DFT results

When Sc₅CuGa₄ (P4/mmm) is calculated with r²SCAN, the cell volume per atom is 18.3 Å³/atom.